{"compound": "Si(110), with one H on each top Si atom", "system": "etch step (*Si)(*SiH)2SiH + HF(g) → (*SiH)2SiHF + *SiH (HF breaking the Si-Si back bond), 1.25 nm² cell", "method": "HSE06-D3(BJ)//r2SCAN+rVV10", "remark": "r2SCAN+rVV10 missed its lab check on barriers", "activation energy Ea with respect to the adsorbed reactant state [eV]": 1.97, "E(TS) − E(separated reactants) [eV]": 1.84, "reverse barrier height [eV]": 2.27}